DFT results

diamond cubic Si [Fd-3m] by rev-vdW-DF2 -> TO phonon at Γ 506 cm⁻¹, LO phonon at Γ 506 cm⁻¹ [lab value: zone-centre TO phonon = 520 cm⁻¹ (diamond, degenerate with LO, Raman), zone-centre LO phonon = 526 cm⁻¹]
InP by PBE+D3 -> TO phonon at Γ 297 cm⁻¹ [lab value: zone-centre TO phonon = 302.94 cm⁻¹]
BiTeI [P3m1] by HSE06+D3 (remark: the highest polar mode's) -> TO phonon at Γ 162 cm⁻¹
Li<sub>2</sub>GeO<sub>3</sub> [Cmc2<sub>1</sub>, No. 36] by HSE06+D3 (remark: the highest polar mode's) -> TO phonon at Γ 836 cm⁻¹
scheelite SrWO<sub>4</sub> by revPBE (remark: the highest polar mode's) -> TO phonon at Γ 774 cm⁻¹
KCl by PBE+D3 -> TO phonon at Γ 144 cm⁻¹ [lab value: zone-centre TO phonon = 145 cm⁻¹ (NaCl type, infrared absorption)]
cubic diamond (C) by optB86b-vdW -> TO phonon at Γ 1295 cm⁻¹, LO phonon at Γ 1295 cm⁻¹ [lab value: zone-centre TO phonon = 1333 cm⁻¹ (diamond, natural diamond, Raman), zone-centre LO phonon = 1332 cm⁻¹ (diamond)]
B1 NaI by PBE+D3 -> TO phonon at Γ 128 cm⁻¹ [lab value: zone-centre TO phonon = 117 cm⁻¹ (infrared reflectivity oscillator fit)]
gray tin (Sn) by B3LYP -> TO phonon at Γ 183 cm⁻¹, LO phonon at Γ 183 cm⁻¹ [lab value: zone-centre TO phonon = 5.897 THz (α (diamond)), zone-centre LO phonon = 6 THz, or 200 cm⁻¹ (α, 90 K, inelastic neutron scattering)]
B1 RbCl by PET-MAD, harmonic, on a structure that the potential relaxed and DFT didn't -> TO phonon at Γ 119 cm⁻¹ [lab value: zone-centre TO phonon = 118 cm⁻¹ (single crystal, far-infrared absorption)]
ErPO<sub>4</sub> [I4<sub>1</sub>/amd, No. 141] by r²SCAN0 (remark: the highest polar mode's) -> TO phonon at Γ 1105 cm⁻¹
beta-PbF<sub>2</sub> by LAK -> TO phonon at Γ 113 cm⁻¹ [lab value: zone-centre TO phonon = 103 cm⁻¹ (fluorite, F1u mode, infrared)]
alpha-Mn<sub>3</sub>O<sub>4</sub> by DFT-r2SCAN (remark: the highest polar mode's) -> TO phonon at Γ 590 cm⁻¹
rock-salt CoO by PBE0 -> TO phonon at Γ 345 cm⁻¹ [lab value: zone-centre TO phonon = 349 cm⁻¹ (infrared)]
Li3NiCoMnO6 [C2] by r²SCAN+rVV10 (remark: the highest polar mode's) -> TO phonon at Γ 614 cm⁻¹
rock-salt SrO [Fm-3m, No. 225] by vdW-DF-cx -> TO phonon at Γ 213 cm⁻¹ [lab value: zone-centre TO phonon = 229 cm⁻¹]
zinc-blende GaAs [F-43m] by revTPSS -> TO phonon at Γ 259 cm⁻¹ [lab value: zone-centre TO phonon = 273 cm⁻¹ (zinc blende, infrared lattice spectra)]
MgFe2O4 [Imma] by PBE0 (remark: the highest polar mode's) -> TO phonon at Γ 693 cm⁻¹
zincochromite (ZnCr<sub>2</sub>O<sub>4</sub>) by r²SCAN+U (remark: the highest polar mode's) -> TO phonon at Γ 608 cm⁻¹
orthorhombic Cs<sub>2</sub>SO<sub>4</sub> by DFT (LDA) (remark: the highest polar mode's) -> TO phonon at Γ 1137 cm⁻¹
cubic perovskite KMgF<sub>3</sub> by RPBE (remark: the highest polar mode's) -> TO phonon at Γ 370 cm⁻¹
LiF by r²SCAN+rVV10 -> TO phonon at Γ 331 cm⁻¹ [lab value: zone-centre TO phonon = 308 cm⁻¹ (300 K, absorption spectra)]
ZnSe by HSEsol -> TO phonon at Γ 212 cm⁻¹ [lab value: zone-centre TO phonon = 206 cm⁻¹ (cubic)]
CsCl-type TlBr [Pm-3m] by DFT-PBEsol -> TO phonon at Γ 38.3 cm⁻¹ [lab value: zone-centre TO phonon = 43 cm⁻¹ (table mostly at 300 K)]
NaCl-type KI by revTPSS -> TO phonon at Γ 90.5 cm⁻¹ [lab value: zone-centre TO phonon = 101 cm⁻¹ (cubic)]
rock-salt EuTe by PET-OMat, harmonic, on a structure that the potential relaxed and DFT didn't -> TO phonon at Γ 106 cm⁻¹ [lab value: zone-centre TO phonon = 111.7 cm⁻¹ (2 K, IR measurements)]
ZnMn2O4 [I41/amd] by HSE06+D3 (remark: the highest polar mode's) -> TO phonon at Γ 637 cm⁻¹
Cs2HfF6 [P-3m1] by revPBE+D3 (remark: the highest polar mode's) -> TO phonon at Γ 441 cm⁻¹
RbCoF3 [Pm-3m] by BLYP (remark: the highest polar mode's) -> TO phonon at Γ 311 cm⁻¹
tetragonal NdVO<sub>4</sub> by RPBE (remark: the highest polar mode's) -> TO phonon at Γ 760 cm⁻¹
c-ZrO<sub>2</sub> by DFT-PBE -> TO phonon at Γ 218 cm⁻¹ [lab value: zone-centre TO phonon = 354 cm⁻¹ (fluorite)]
EuF2 [Fm-3m] by r²SCAN0 -> TO phonon at Γ 197 cm⁻¹ [lab value: zone-centre TO phonon = 194 cm⁻¹ (fluorite, 298 K)]